DFT results

compound  theory  remark  ΔG_ads (harmonic approximation, 200 °C, 10 Pa) [eV]  ΔG_ads (harmonic approximation, 300 °C, 10 Pa) [eV]  ΔG_ads (harmonic approximation, 400 °C, 10 Pa) [eV]
SiI₂ surface species on NiSi(010) with Ni and Si in the outermost layer (axis lengths b < a < c)  RPBE//rev-vdW-DF2  the same calculation in rev-vdW-DF2 missed its lab check on binding energies  -0.69  -0.42  -0.15